Relaxed structures from a DFT study of these cases:
- an As vacancy with added H near the interface of Al2O3 on cation-terminated In0.5Ga0.5As(001)
- an As vacancy near the interface of Al2O3 on cation-terminated In0.5Ga0.5As(001)

They can include metastable forms and reference structures, such as a clean host or a free molecule. Learned potentials proposed many of the starting structures, and made any amorphous part.

A periodic cell (Al58As47Ga28H3In28O98, charge +2), relaxed in r2SCAN:
262
Lattice="11.849 0 0 0 11.7451 0 0.4268 0.5867 31.418" pbc="T T T"
In 0.478 0.129 0.048
In 6.542 5.645 0.009
Ga 9.11 3.156 0.099
O 7.896 10.623 0.14
Ga 2.668 3.338 0.232
In 11.457 6.622 0.275
In 6.152 0.089 0.459
Ga 8.998 9.301 0.845
Ga 2.924 9.192 0.853
As 4.399 4.772 1.511
As 7.664 1.841 1.663
As 10.27 4.738 1.663
As 7.551 7.493 1.733
As 1.698 1.689 1.818
As 1.564 7.502 1.842
As 10.567 10.816 1.88
As 4.436 10.659 2.003
In 0.07 3.244 3.097
In 5.943 3.307 3.065
Ga 9.044 0.403 3.212
Ga 3.133 6.12 3.172
Ga 8.897 6.106 3.231
In 6.021 8.991 3.257
In 0.104 9.163 3.309
Ga 3.027 0.385 3.384
As 1.716 4.669 4.607
As 7.66 10.57 4.603
As 4.48 1.841 4.711
As 10.331 1.88 4.71
As 7.539 4.665 4.696
As 4.36 7.631 4.726
As 10.316 7.612 4.657
As 1.698 10.604 4.802
In 6.072 0.289 6.089
Ga 3.061 3.271 6.127
In 0.116 6.153 6.065
Ga 8.986 9.118 6.099
In 11.91 0.378 6.168
Ga 8.948 3.269 6.171
In 5.992 6.173 6.158
Ga 3.052 9.126 6.196
As 7.611 1.766 7.627
As 1.673 1.871 7.637
As 4.394 4.709 7.646
As 10.366 4.73 7.604
As 1.669 7.626 7.604
As 7.629 7.655 7.595
As 4.442 10.614 7.601
As 10.321 10.593 7.6
Ga 3.076 0.384 8.996
Ga 9.011 6.188 9.043
In 6.043 9.138 9.034
In 11.892 9.077 9.024
Ga 8.981 0.311 9.072
In 6.012 3.238 9.079
Ga 3.007 6.167 9.056
In 11.938 3.33 9.162
As 1.637 10.648 10.411
As 7.659 4.715 10.508
As 4.464 7.564 10.501
As 7.596 10.598 10.542
As 4.399 1.789 10.562
As 10.361 1.762 10.563
As 10.332 7.646 10.576
As 1.658 4.86 10.697
Ga 3.334 9.394 11.534
In 11.942 0.28 12.037
In 6.056 0.358 12.017
Ga 2.998 3.237 11.995
Ga 9.004 3.26 11.993
In 6.148 6.2 12.019
Ga 8.926 9.106 11.978
In 11.857 6.29 12.222
As 4.563 4.601 13.375
As 4.401 10.503 13.358
As 10.308 10.511 13.434
As 1.657 1.795 13.485
As 7.684 1.804 13.491
As 10.328 4.669 13.588
H 0.548 7.597 13.585
As 7.677 7.618 13.556
Ga 2.998 11.932 14.76
In 6.015 9.123 14.884
Ga 9.015 12.012 14.918
In 6.002 3.094 15.044
In 11.577 8.852 14.994
In 11.793 3.068 15.052
Ga 9.008 6.116 15.112
Ga 3.576 5.743 15.198
As 1.535 10.487 16.107
As 4.571 1.264 16.303
As 1.99 4.328 16.275
As 7.475 10.743 16.311
As 4.524 7.574 16.449
As 7.668 4.489 16.524
As 10.408 1.463 16.59
As 10.385 7.349 16.756
Ga 2.835 9.03 17.527
Ga 8.794 9.091 17.489
Ga 3.199 2.595 17.698
In 6.522 6.409 17.809
Ga 8.918 2.783 18.04
In 0.546 12.019 18.095
O 1.505 7.826 18.2
In 1.627 5.765 18.275
In 6.159 12.071 18.343
O 7.402 8.159 18.399
O 1.651 2.023 18.624
O 4.358 3.338 18.942
O 7.876 1.482 18.953
H 9.663 3.704 19.031
O 2.981 10.104 18.96
O 8.736 10.182 19.112
O 3.369 6.005 19.532
O 4.385 0.744 19.595
Al 0.931 8.393 19.743
O 5.799 10.298 19.691
O 0.804 4.614 19.803
Al 4.634 4.815 19.812
O 6.065 5.861 19.791
Al 7.255 9.3 19.77
O 11.285 9.256 19.82
O 11.676 11.699 19.999
Al 1.192 2.902 20.107
Al 10.142 10.674 20.146
Al 4.074 10.808 20.117
Al 4.436 2.244 20.628
O 11.917 7.084 20.668
Al 8.038 1.49 20.781
O 11.488 2.504 20.814
O 6.317 2.239 20.915
O 2.317 8.351 20.867
O 9.602 0.527 21.119
O 2.649 2.921 21.1
Al 3.148 6.853 21.061
O 7.213 8.223 21.208
Al 0.493 5.529 21.28
O 4.776 4.04 21.393
Al 6.248 6.719 21.376
O 8.599 3.118 21.519
Al 10.904 8.422 21.462
O 9.52 9.656 21.504
Al 11.444 0.85 21.658
O 3.234 10.639 21.769
Al 10.326 3.298 21.949
O 7.37 11.933 21.932
Al 6.783 3.692 21.953
O 2.175 5.664 21.985
O 4.606 6.934 21.982
O 4.348 1.195 22.194
O 10.956 4.946 22.206
O 1.279 0.936 22.387
O 6.963 5.449 22.376
Al 2.178 9.288 22.404
Al 3.101 4.077 22.459
O 9.843 7.431 22.501
O 0.351 9.136 22.493
Al 8.435 8.605 22.56
Al 6.019 1.076 22.659
Al 9.003 11.48 22.823
Al 2.9 12.099 22.831
O 10.881 11.47 23.056
O 11.046 2.333 23.246
O 6.549 2.696 23.388
Al 10.272 6.051 23.499
O 1.618 3.767 23.598
O 2.883 8.098 23.572
O 4.183 4.751 23.718
O 8.535 9.994 23.74
Al 1.077 2.069 23.802
Al 11.855 10.277 23.842
O 8.86 1.183 23.948
Al 3.814 6.559 23.853
O 7.589 7.71 23.872
O 1.848 10.361 24.037
Al 7.255 6.012 24.082
O 8.952 5.196 24.25
O 6.2 0.458 24.403
O 2.823 1.305 24.359
O 11.764 6.377 24.419
Al 7.363 1.774 24.636
Al 1.191 5.123 24.734
O 5.312 6.822 24.731
Al 10.337 1.682 24.901
Al 2.429 8.981 25.055
O 12.116 1.446 25.233
O 2.638 5.968 25.244
Al 8.18 8.95 25.15
O 11.046 9.573 25.231
Al 5.066 4.603 25.255
O 6.816 4.778 25.266
O 6.37 9.551 25.426
O 9.49 7.579 25.563
Al 8.562 4.148 25.718
Al 11.42 7.79 25.705
O 10.265 3.369 25.772
Al 3.706 1.451 25.898
Al 5.419 8.161 25.909
Al 6.093 11.226 25.883
O 4.654 3.001 25.982
O 7.858 2.529 26.094
O 1.269 8.328 26.18
O 3.746 8.755 26.18
O 9.764 0.505 26.274
O 1.059 4.311 26.308
O 4.583 11.798 26.56
O 8.613 9.708 26.732
Al 10.303 10.516 26.711
Al 0.752 1.056 26.851
O 4.549 5.35 26.895
Al 2.64 5.111 27.029
O 11.166 6.578 27.047
O 2.408 1.493 27.134
Al 11.437 3.678 27.092
Al 9.4 6.658 27.067
O 6.608 7.465 27.08
O 12.108 11.18 27.064
O 6.959 12.064 27.222
O 8.756 5.042 27.263
Al 8.48 1.274 27.381
Al 2.617 8.111 27.574
Al 4.876 3.661 27.753
O 11.564 2.082 27.873
O 1.939 6.469 27.973
Al 5.624 6.328 28.119
Al 7.652 8.832 28.064
O 3.121 3.816 28.216
O 10.84 9.453 28.218
Al 12.131 6.22 28.45
O 4.192 7.572 28.373
Al 5.428 12.113 28.374
O 4.929 2.097 28.496
O 6.294 4.611 28.471
O 8.887 7.462 28.485
O 6.079 9.707 28.453
O 8.844 2.663 28.558
Al 12.224 10.425 28.625
Al 8.04 4.218 28.726
O 11.77 4.509 28.685
O 1.974 9.53 28.675
Al 3.095 1.957 28.768
O 9.249 12.043 28.821
Al 10.552 1.436 29.229
O 3.722 11.907 29.159
Al 5.199 8.563 29.428
Al 10.015 8.479 29.474
O 8.453 9.495 29.553
O 6.189 7.11 29.74
O 11.453 7.19 29.687
O 11.759 11.791 29.717
Al 3.031 10.472 29.758
Al 8.088 11.158 29.797
O 6.531 12.027 29.844
O 1.738 2.152 29.931
Al 0.648 3.555 30.024
O 8.339 4.759 30.439
O 10.905 2.696 30.578
O 4.18 9.374 30.584
H 4.151 3.297 30.689
O 1.493 4.678 31.073
O 10.491 8.83 31.192
O 2.139 10.782 31.243

A periodic cell (Al58As47Ga28H3In28O98), relaxed in r2SCAN:
262
Lattice="11.849 0 0 0 11.7451 0 0.4268 0.5867 31.418" pbc="T T T"
In 6.536 5.637 0.021
In 0.466 0.131 0.054
Ga 9.107 3.152 0.106
O 7.885 10.613 0.134
Ga 2.668 3.329 0.244
In 11.446 6.617 0.278
In 6.144 0.082 0.459
Ga 8.986 9.292 0.848
Ga 2.915 9.194 0.859
As 4.394 4.76 1.519
As 7.659 1.833 1.664
As 10.266 4.73 1.669
As 7.543 7.484 1.742
As 1.689 1.684 1.825
As 1.556 7.496 1.839
As 10.558 10.801 1.882
As 4.431 10.652 2.01
In 0.062 3.235 3.123
In 5.936 3.292 3.085
Ga 9.036 0.387 3.224
Ga 3.116 6.106 3.184
Ga 8.889 6.096 3.247
In 6.012 8.98 3.28
In 0.095 9.15 3.326
Ga 3.017 0.374 3.399
As 1.71 4.654 4.627
As 7.652 10.559 4.616
As 4.473 1.823 4.725
As 10.322 1.86 4.717
As 7.53 4.653 4.705
As 4.341 7.614 4.728
As 10.311 7.594 4.669
As 1.69 10.591 4.811
In 6.059 0.267 6.125
In 0.106 6.136 6.101
Ga 8.976 9.098 6.121
In 11.902 0.361 6.197
Ga 3.054 3.247 6.166
Ga 8.939 3.246 6.19
In 5.961 6.148 6.177
Ga 3.038 9.108 6.221
As 7.604 1.748 7.642
As 10.355 4.699 7.614
As 1.658 7.613 7.625
As 7.596 7.639 7.587
As 4.432 10.583 7.623
As 10.316 10.568 7.612
As 1.668 1.838 7.666
As 4.382 4.687 7.677
Ga 8.966 6.157 9.036
Ga 3.064 0.338 9.052
Ga 8.976 0.287 9.099
In 6.004 3.208 9.127
Ga 2.992 6.157 9.103
In 6.031 9.109 9.079
In 11.881 9.059 9.072
In 11.94 3.314 9.201
As 7.659 4.685 10.53
As 4.479 7.525 10.531
As 10.268 7.611 10.54
As 1.641 10.59 10.477
As 10.364 1.728 10.576
As 4.386 1.759 10.587
As 7.587 10.584 10.561
As 1.647 4.841 10.723
Ga 3.322 9.305 11.643
Ga 9.001 3.213 12.028
Ga 8.903 9.067 12.01
In 6.053 0.341 12.06
In 11.952 0.272 12.086
Ga 3.067 3.27 12.061
In 6.091 6.073 12.095
In 11.757 6.236 12.203
H 0.216 7.633 13.416
As 4.424 10.482 13.397
As 10.302 10.491 13.442
As 1.657 1.811 13.502
As 7.651 1.811 13.527
As 4.434 4.681 13.515
As 10.327 4.595 13.625
As 7.632 7.587 13.565
Ga 2.9 6.517 14.59
Ga 2.994 11.931 14.762
Ga 9.02 12.015 14.915
In 5.931 3.168 15.031
In 11.611 8.818 14.976
In 5.968 9.057 14.984
Ga 8.996 6.088 15.102
In 11.899 3.141 15.191
As 2.137 4.462 16.129
As 1.56 10.461 16.108
As 4.56 1.287 16.303
As 7.494 10.721 16.301
As 4.458 7.491 16.448
As 7.643 4.489 16.537
As 10.419 1.463 16.577
As 10.402 7.325 16.734
Ga 2.912 9.03 17.533
Ga 8.818 9.072 17.478
Ga 3.165 2.71 17.602
In 6.462 6.449 17.766
Ga 8.911 2.785 17.998
In 0.578 12.032 18.062
In 1.636 5.774 18.182
O 1.533 7.84 18.201
In 6.152 12.062 18.293
O 7.463 8.127 18.417
O 1.666 2.049 18.593
O 7.869 1.48 18.937
O 4.349 3.332 18.93
H 9.665 3.668 19.026
O 2.914 10.106 19.001
O 8.749 10.179 19.118
O 3.371 6.001 19.523
O 4.414 0.722 19.611
Al 0.977 8.429 19.729
Al 7.261 9.292 19.745
O 5.784 10.257 19.672
O 0.825 4.639 19.772
Al 4.643 4.819 19.777
O 6.075 5.863 19.786
O 11.308 9.267 19.826
O 11.694 11.706 19.985
Al 1.207 2.928 20.063
Al 10.159 10.678 20.125
Al 4.073 10.794 20.106
Al 4.433 2.251 20.582
Al 8.051 1.495 20.748
O 11.95 7.113 20.677
O 11.518 2.512 20.81
O 6.325 2.241 20.911
O 2.342 8.357 20.89
Al 3.164 6.851 21.038
O 9.62 0.54 21.109
O 2.649 2.929 21.088
Al 0.519 5.545 21.242
O 7.227 8.233 21.209
O 4.788 4.051 21.371
Al 6.255 6.725 21.353
O 8.612 3.126 21.503
Al 10.932 8.438 21.455
O 9.548 9.683 21.519
Al 11.468 0.844 21.617
O 3.253 10.653 21.79
Al 10.344 3.304 21.924
Al 6.787 3.704 21.923
O 7.386 11.943 21.918
O 2.193 5.673 21.987
O 4.616 6.945 21.986
O 4.354 1.239 22.188
O 10.98 4.955 22.177
O 1.287 0.938 22.385
Al 3.121 4.08 22.434
O 6.982 5.459 22.361
Al 2.196 9.299 22.415
O 9.86 7.444 22.497
Al 8.447 8.616 22.548
O 0.367 9.152 22.503
Al 6.033 1.108 22.615
Al 9.021 11.481 22.795
Al 2.921 12.133 22.81
O 10.897 11.495 23.061
O 11.055 2.371 23.253
O 6.569 2.719 23.372
Al 10.303 6.049 23.464
O 1.636 3.771 23.594
O 2.895 8.111 23.59
O 4.195 4.761 23.702
O 8.537 10.003 23.736
Al 1.074 2.081 23.784
Al 3.822 6.567 23.817
Al 11.867 10.293 23.842
O 8.871 1.183 23.938
O 7.596 7.714 23.869
Al 7.306 6.006 24.053
O 1.847 10.363 24.065
O 8.986 5.2 24.237
O 6.204 0.476 24.38
O 2.83 1.317 24.352
O 11.774 6.38 24.416
Al 7.374 1.785 24.608
Al 1.206 5.124 24.72
O 5.294 6.815 24.746
Al 10.347 1.684 24.879
Al 2.431 8.986 25.067
Al 8.183 8.958 25.141
O 12.124 1.452 25.225
Al 5.077 4.663 25.244
O 2.65 5.964 25.244
O 11.051 9.579 25.23
O 6.837 4.803 25.257
O 6.366 9.559 25.422
O 9.492 7.589 25.568
Al 8.573 4.151 25.709
Al 11.423 7.791 25.697
O 10.268 3.367 25.775
Al 3.717 1.479 25.88
Al 5.416 8.165 25.904
Al 6.096 11.244 25.856
O 4.659 3.039 25.969
O 7.86 2.532 26.077
O 1.269 8.327 26.19
O 3.746 8.764 26.199
O 9.773 0.508 26.267
O 1.061 4.319 26.301
O 4.592 11.822 26.544
O 8.612 9.715 26.727
Al 10.307 10.52 26.702
Al 0.762 1.061 26.84
O 4.557 5.371 26.906
Al 2.645 5.12 27.017
O 11.168 6.581 27.044
O 2.417 1.506 27.122
Al 11.444 3.679 27.085
Al 9.403 6.662 27.063
O 6.601 7.479 27.087
O 12.117 11.187 27.063
O 6.965 12.065 27.21
O 8.761 5.045 27.258
Al 8.485 1.278 27.363
Al 2.619 8.115 27.582
Al 4.882 3.674 27.737
O 11.572 2.083 27.866
O 1.942 6.47 27.974
Al 5.624 6.339 28.128
Al 7.651 8.84 28.056
O 3.126 3.825 28.208
O 10.843 9.459 28.215
Al 12.133 6.221 28.446
O 4.188 7.579 28.393
Al 5.433 12.123 28.358
O 4.934 2.107 28.479
O 8.851 2.666 28.544
O 6.3 4.618 28.469
O 8.886 7.465 28.48
O 6.082 9.715 28.463
Al 12.225 10.434 28.624
Al 8.046 4.22 28.721
O 11.772 4.51 28.681
O 1.975 9.539 28.681
Al 3.1 1.968 28.757
O 9.248 12.048 28.814
O 3.728 11.913 29.147
Al 10.551 1.442 29.218
Al 5.203 8.57 29.437
Al 10.015 8.483 29.469
O 8.457 9.503 29.541
O 6.191 7.114 29.75
O 11.456 7.193 29.683
O 11.754 11.794 29.716
Al 3.036 10.484 29.759
Al 8.085 11.163 29.79
O 6.533 12.041 29.835
O 1.738 2.15 29.918
Al 0.652 3.553 30.019
O 8.342 4.755 30.436
O 10.904 2.697 30.571
O 4.183 9.386 30.588
H 4.139 3.274 30.694
O 1.498 4.672 31.068
O 10.478 8.823 31.189
O 2.141 10.793 31.241

A periodic cell (Al58As47Ga28H3In28O98, charge +1, net moment 1 μB), relaxed in r2SCAN:
262
Lattice="11.849 0 0 0 11.7451 0 0.4268 0.5867 31.418" pbc="T T T"
In 6.54 5.642 0.017
In 0.474 0.131 0.053
Ga 9.109 3.154 0.104
O 7.889 10.617 0.139
Ga 2.669 3.336 0.239
In 11.453 6.62 0.278
In 6.148 0.086 0.461
Ga 8.993 9.298 0.848
Ga 2.921 9.194 0.858
As 4.398 4.767 1.517
As 7.662 1.838 1.666
As 10.27 4.735 1.668
As 7.549 7.489 1.74
As 1.696 1.688 1.823
As 1.562 7.5 1.842
As 10.564 10.809 1.882
As 4.435 10.656 2.009
In 0.069 3.241 3.112
In 5.942 3.301 3.077
Ga 9.043 0.397 3.22
Ga 3.128 6.115 3.18
Ga 8.895 6.102 3.241
In 6.019 8.987 3.271
In 0.101 9.158 3.319
Ga 3.025 0.382 3.394
As 1.715 4.663 4.618
As 7.659 10.566 4.611
As 4.479 1.834 4.72
As 10.329 1.872 4.716
As 7.537 4.661 4.703
As 4.355 7.624 4.73
As 10.315 7.605 4.665
As 1.696 10.599 4.807
In 6.069 0.281 6.108
Ga 3.061 3.264 6.147
In 0.114 6.147 6.084
Ga 8.984 9.11 6.113
In 11.909 0.371 6.185
Ga 8.947 3.26 6.183
In 5.982 6.164 6.172
Ga 3.047 9.12 6.209
As 7.611 1.759 7.636
As 10.364 4.718 7.612
As 1.666 7.622 7.615
As 7.619 7.648 7.597
As 4.441 10.601 7.611
As 10.321 10.582 7.609
As 1.673 1.86 7.651
As 4.392 4.701 7.663
Ga 3.075 0.368 9.018
Ga 8.998 6.176 9.049
In 11.888 9.069 9.05
Ga 8.981 0.302 9.088
In 6.013 3.227 9.104
Ga 3.002 6.165 9.079
In 6.04 9.126 9.057
In 11.941 3.326 9.184
As 1.639 10.631 10.436
As 7.663 4.704 10.522
As 4.471 7.549 10.517
As 10.364 1.749 10.572
As 4.398 1.774 10.571
As 10.312 7.63 10.572
As 7.595 10.592 10.553
As 1.657 4.854 10.711
Ga 3.339 9.373 11.568
In 6.061 0.354 12.04
Ga 9.007 3.242 12.015
Ga 3.038 3.255 12.021
Ga 8.913 9.086 11.997
In 11.949 0.28 12.063
In 6.117 6.138 12.056
In 11.833 6.275 12.231
As 4.519 4.616 13.438
As 4.411 10.497 13.374
As 10.305 10.502 13.435
As 1.655 1.812 13.492
As 7.671 1.812 13.513
H 0.446 7.626 13.519
As 10.334 4.642 13.608
As 7.649 7.606 13.562
Ga 3.167 6.12 14.847
Ga 2.992 11.936 14.756
In 5.98 9.089 14.937
Ga 9.015 12.012 14.915
In 11.587 8.848 14.994
In 5.965 3.129 15.052
In 11.841 3.109 15.129
Ga 8.999 6.106 15.106
As 1.55 10.475 16.107
As 2.061 4.364 16.217
As 4.568 1.265 16.303
As 7.482 10.729 16.303
As 4.484 7.527 16.442
As 7.657 4.489 16.532
As 10.41 1.459 16.582
As 10.391 7.338 16.745
Ga 2.876 9.025 17.525
Ga 8.8 9.077 17.481
Ga 3.188 2.637 17.657
In 6.481 6.423 17.783
Ga 8.913 2.779 18.021
In 0.557 12.023 18.076
In 1.632 5.763 18.227
O 1.519 7.827 18.198
In 6.157 12.058 18.32
O 7.423 8.139 18.403
O 1.661 2.025 18.614
O 7.872 1.476 18.946
O 4.357 3.326 18.94
H 9.664 3.68 19.031
O 2.951 10.098 18.977
O 8.742 10.172 19.113
O 3.37 5.996 19.527
O 4.401 0.727 19.604
Al 0.953 8.403 19.733
O 5.793 10.273 19.683
O 0.817 4.62 19.788
Al 4.639 4.81 19.796
O 6.069 5.857 19.787
Al 7.257 9.289 19.757
O 11.296 9.255 19.823
O 11.684 11.696 19.99
Al 1.201 2.909 20.087
Al 10.149 10.669 20.134
Al 4.073 10.795 20.111
Al 4.436 2.241 20.608
O 11.933 7.092 20.671
Al 8.045 1.487 20.766
O 11.504 2.502 20.814
O 6.321 2.233 20.916
O 2.328 8.348 20.877
Al 3.157 6.847 21.048
O 9.611 0.527 21.112
O 2.651 2.92 21.097
O 7.221 8.221 21.208
Al 0.507 5.531 21.26
O 4.785 4.04 21.384
Al 6.251 6.716 21.363
O 8.606 3.116 21.512
Al 10.918 8.424 21.458
O 9.533 9.662 21.51
Al 11.457 0.839 21.634
O 3.242 10.641 21.778
Al 10.336 3.295 21.938
Al 6.784 3.693 21.938
O 7.379 11.933 21.927
O 2.185 5.665 21.986
O 4.611 6.936 21.983
O 4.351 1.21 22.193
O 10.97 4.946 22.191
O 1.283 0.933 22.386
Al 3.112 4.075 22.449
O 6.974 5.449 22.367
Al 2.186 9.289 22.408
O 9.851 7.432 22.499
O 0.358 9.138 22.499
Al 6.027 1.088 22.639
Al 8.441 8.605 22.554
Al 9.012 11.476 22.81
Al 2.91 12.11 22.823
O 10.89 11.477 23.055
O 11.051 2.351 23.254
O 6.561 2.704 23.382
Al 10.291 6.044 23.48
O 1.627 3.766 23.597
O 2.889 8.102 23.581
O 4.189 4.754 23.71
O 8.538 9.993 23.738
Al 1.073 2.071 23.793
Al 3.816 6.56 23.834
Al 11.861 10.281 23.841
O 8.868 1.178 23.945
O 7.591 7.708 23.871
O 1.848 10.36 24.049
Al 7.288 6.002 24.065
O 8.973 5.192 24.243
O 6.204 0.464 24.393
O 2.826 1.309 24.357
O 11.77 6.375 24.418
Al 7.371 1.776 24.623
Al 1.199 5.12 24.729
O 5.298 6.814 24.743
Al 10.342 1.682 24.894
Al 2.431 8.982 25.061
Al 8.181 8.951 25.146
O 12.12 1.445 25.23
O 2.644 5.963 25.244
O 11.049 9.574 25.231
Al 5.072 4.641 25.252
O 6.828 4.791 25.262
O 6.368 9.553 25.425
O 9.491 7.582 25.566
Al 8.569 4.147 25.716
Al 11.422 7.788 25.701
O 10.267 3.366 25.777
Al 3.713 1.467 25.889
Al 5.417 8.16 25.907
Al 6.095 11.233 25.872
O 4.655 3.024 25.977
O 7.86 2.529 26.086
O 1.27 8.326 26.185
O 3.746 8.76 26.191
O 9.769 0.505 26.274
O 1.06 4.314 26.307
O 4.589 11.812 26.553
O 8.613 9.71 26.73
Al 10.306 10.517 26.707
Al 0.758 1.057 26.847
O 4.553 5.362 26.905
Al 2.642 5.115 27.025
O 11.168 6.58 27.047
O 2.413 1.5 27.129
Al 11.441 3.677 27.092
Al 9.402 6.659 27.067
O 6.604 7.472 27.086
O 12.114 11.183 27.066
O 6.963 12.063 27.218
O 8.759 5.043 27.262
Al 8.483 1.276 27.375
Al 2.619 8.113 27.579
Al 4.879 3.669 27.746
O 11.569 2.082 27.872
O 1.941 6.47 27.975
Al 5.624 6.335 28.126
Al 7.651 8.835 28.061
O 3.123 3.821 28.214
O 10.841 9.456 28.218
Al 12.133 6.221 28.449
O 4.19 7.577 28.386
Al 5.431 12.119 28.367
O 4.932 2.103 28.488
O 6.297 4.616 28.472
O 8.887 7.463 28.484
O 6.082 9.712 28.46
O 8.846 2.665 28.552
Al 12.225 10.429 28.626
Al 8.043 4.22 28.725
O 11.771 4.509 28.686
O 1.975 9.534 28.68
Al 3.098 1.963 28.763
O 9.249 12.046 28.822
Al 10.555 1.437 29.226
O 3.725 11.911 29.154
Al 5.202 8.568 29.435
Al 10.015 8.481 29.473
O 8.456 9.499 29.549
O 6.19 7.113 29.748
O 11.456 7.192 29.687
O 11.758 11.792 29.719
Al 3.034 10.479 29.76
Al 8.086 11.161 29.796
O 6.532 12.035 29.841
O 1.739 2.151 29.926
Al 0.651 3.554 30.023
O 8.341 4.758 30.439
O 10.905 2.696 30.576
O 4.183 9.382 30.588
H 4.146 3.291 30.69
O 1.496 4.676 31.072
O 10.485 8.826 31.192
O 2.14 10.788 31.244
